DFT results

[HSE06] Pd2NiAu in R-3m, (11-20) surface, 4.1 Å film (remark: doubtful: the cells may be in different spin or electronic states, so their differences needn't come from the stated change): average DOS within approximately ±0.2 eV of the Fermi level = 0.267 states/eV per atom, spin polarisation in the vicinity of the Fermi level = -17.51 %, largest local spin magnetic moment μ_spin = 1.478 μB
[r2SCAN] Zr₃Ti₂NbSn₂Pb in Amm2, #38: crystal density = 7.873 g/cm^3, mean NN distance = 2.846 Å, lattice parameter a = 3.899 Å, unit-cell edge length b = 12.99 Å, lattice constant c = 7.555 Å, average bond length from Ti to its 4 closest atoms = 2.771 Å
[HSE06] YScSe₂ in R3m, #160, (112̄0) surface plane, 7.6 Å thin film: E_vac − E_F = 3.08 eV
[rev-vdW-DF2] Nb₅Te₄ in I4/m, #87, La substitutional on Nb (La(Nb)) (12-fold site), 1 in every 15 substituted: average DOS within approximately ±0.4 eV of the Fermi level = 0.686 states/eV per atom
[PBEsol] C14 SmOs₂, (101̄0) surface plane, 13.7 Å thin film: E_vac − E_F = 2.81 eV
[r2SCAN] CoNiCuSi in F4̄3m, #216, Ir substitutional on Co (Ir(Co)), 1 in every 8 substituted: average DOS within approximately ±0.4 eV of the Fermi level = 0.485 states/eV per atom, spin polarisation in the vicinity of the Fermi level = -15.53 %
[PET-OMat-S (machine-learned potential)] Sc₂Ni₃Zn in P6₃/mmc, #194 (remark: without LO-TO splitting): highest Γ-point phonon frequency = 303 1/cm
[PBEsol] La₃Al₂Tl₂Sn₂ in Cm, #8: V/N = 27.3 Å3/atom
[r2SCAN+rVV10] Y₃RhNi in P2₁/m, #11: V/N = 22.7 Å3/atom
[PBEsol+DMFT] TaCoAl2 in P4/mmm: calculated energy band gap = 0.00 eV
[r2SCAN+rVV10] wolframite InNbO₄, Pt substitutional on In (Pt(In)), 1 in every 8 substituted: total spin moment m_s of the cell = 1 μB, largest local spin magnetic moment μ_spin = 0.532 μB
[HSE06] Zr₂TiGeO₈ in C222, #21, vanadium substitutional on Ti, 1 in every 4 substituted: calculated energy gap between occupied and unoccupied states = 3.434 eV, total spin moment m_s of the cell = 1 μB, largest local spin magnetic moment μ_spin = 0.823 μB
[PBEsol] Hf₄Pt₄AlInSb₂ in I4̄, #82: enthalpy of formation = -0.97 eV/atom
[PBEsol] MgZn3SSe3 in Cm, Cu substituting for Mg, 1 in 4: substitutional energy = 2.79 eV
[optB88-vdW] Hf₃Zr₂S₆Te₄ in P1, #1, neutral missing S atom (V(S)) (site 4 of 6), 30-site supercell: average DOS within approximately ±0.4 eV of the Fermi level = 0.393 states/eV per atom
[HSE06] MgSc₅CuNi₅ in Cm, #8: calculated energy band gap = 0.00 eV
[SG4] HfTiAsP in P-6m2, Zr substituting for Hf, 1 in 8 (remark: doubtful: it includes the strain energy of another functional's geometry): substitutional energy = -0.22 eV
[PBEsol+DMFT] MoFe₂Pt₃ in P4/mmm, #123: highest long-lived on-site d-electron moment in the paramagnetic (PM) phase = 2.563 μB, maximum short-time (τ = 0) d-shell moment = 2.792 μB
[r2SCAN] Fe₂P₂O₇ in C2/m, #12, (010) surface plane, 11.9 Å thin film: net spin moment = 0.73 μB per atom
[PET-OMat-S (machine-learned potential)] Zr₂Co₃Al in P6₃/mmc, #194: lowest optical-branch frequency at the BZ center (negative for an imaginary mode) = 63.94 1/cm
[r2SCAN] InGa2AlO6 in C2/c, (001) surface, 7.8 Å film: E_vac − E_CBM = 4.65 eV
[r2SCAN+D3(BJ)+SOC] In₂GaTeSe₂ in Cm, #8: electron effective mass m* = 0.14 m_e
[SevenNet-l3i5 (machine-learned potential)] NiSn₂ in Fm3̄m, #225, neutral interstitial H atom (Hᵢ), 24-atom supercell, Sn-rich conditions: E_f = 0.82 eV
[PBEsol] Ag₃Cu₂Al₃ in R3m, #160, Ga substitutional on Al (Ga(Al)) (next to 9 Al and 3 Cu), 1 in every 12 substituted: substitutional energy = 0.11 eV
[PET-OMat-S (machine-learned potential)] Sc3CuZn3Si2 in P-62m, (10-10) surface, 16.6 Å film: surface energy per unit area = 1.54 J/m2
[PET-MAD-S 1.6 (machine-learned potential)] Sn₅GeN₈ in R3̄m, #166: enthalpy of formation = 0.07 eV/atom
[r2SCAN] Sc₃RhGaAl₂Ge₂ in Amm2, #38: V/N = 17.3 Å3/atom
[PBEsol] pentlandite-type FeCo₈S₈, neutral missing S atom (V(S)) (5-fold site), 34-site supercell: average DOS within approximately ±0.4 eV of the Fermi level = 0.726 states/eV per atom, spin polarisation in the vicinity of the Fermi level = -6.41 %, largest local spin magnetic moment μ_spin = 0.286 μB
[PBEsol] Hf₂MnIr in P4/mmm, #123, (110) surface plane, 9.0 Å thin film: surface energy per unit area = 2.35 J/m2
[r2SCAN] wurtzite InAs in P63mc, Si substituting for As, 6.25% Si: lattice parameter a = 4.308 Å, lattice constant c = 7.083 Å, average bond length at the dopant site (4 nearest neighbors) = 2.572 Å, volumetric strain based on volume per atom = -0.324 %
[r2SCAN] PdCuAl₂ in Fm3̄m, #225, Co substitutional on Pd (Co(Pd)), 1 in every 8 substituted: substitutional energy = 0.90 eV
[r2SCAN] chalcopyrite AgAlSe₂, P substitutional on Al (P(Al)), 1 in every 8 substituted: lattice parameter a = 6.010 Å, lattice constant c = 10.99 Å, average bond length at the dopant site (4 nearest neighbors) = 2.512 Å, volumetric strain based on volume per atom = 0.995 %